Calculated properties

- hexagonal Ni<sub>2</sub>Ge (dinickel germanide) [No. 194], (10-12) surface, no spin: r²SCAN work function 4.83 eV